Calculated properties

LaLiCdAs2 (P3m1), +0.75% biaxial strain in the (0001) plane; PBEsol; calculated E$_g$ (direct): 0.955 eV
NbTe (P6$_3$/mmc, #194); AM05; density of states within about 0.2 eV of the Fermi energy: 0.745 states/eV per atom; average v$_F$: 4.459 10⁵ m/s; G$_H$: 65.05 GPa; E$_{Hill}$: 167.2 GPa; c$_{11}$: 163.6 GPa; c$_{12}$: 82.47 GPa
ZrTiV3Fe (R3m); r2SCAN+rVV10; density of states within about 0.2 eV of the Fermi energy: 0.903 states/eV per atom
Ca2NiZn2 (Immm); PBEsol; density of states within about 0.2 eV of the Fermi energy: 0.667 states/eV per atom